| Crystal | Symmetry | Theory | Result | measured |
|---|---|---|---|---|
| Y₂Cu₂Cd | #65 | r2SCAN | density 6.53 g/cm³; energy above competing phases -18 meV/atom; cohesive energy 3.74 eV/atom; states at Fermi level 0.61 per eV per atom | - |
| Ba₂ZrSe₄ | #139 | r2SCAN+rVV10 | density 5.18 g/cm³; energy above competing phases 47 meV/atom; cohesive energy 5.08 eV/atom | - |
| M'-YTaO4 | P2/c | r2SCAN | density 7.52 g/cm³; energy above competing phases -65 meV/atom; cohesive energy 7.44 eV/atom | YTaO4 (M' monoclinic, P2/c): density = 7.55 g/cm³ (lightly doped phosphor) |
| BaZnOTe | #160 | r2SCAN | density 5.53 g/cm³; energy above competing phases 34 meV/atom; cohesive energy 4.00 eV/atom | - |